The reaction CH3* + H* → CH4(g) (recombinative desorption) at two neighbouring top atoms (Ga-CH3 and Ga-H) on H-terminated Al0.25Ga0.75N(0001) apart from the reaction site (3/4 ML H, 1.04 nm² supercell) was studied in transition-state theory on ωB97M-V//r2SCAN+rVV10 (remark: r2SCAN+rVV10 missed its lab check on barriers; one random arrangement of the alloy), where its log10 of the rate constant of crossing the barrier in s⁻¹ (700 °C) equals -1.5, its log10 of the rate constant of crossing the barrier in s⁻¹ (900 °C) equals 1.0 and its log10 of the rate constant of crossing the barrier in s⁻¹ (1100 °C) equals 2.7.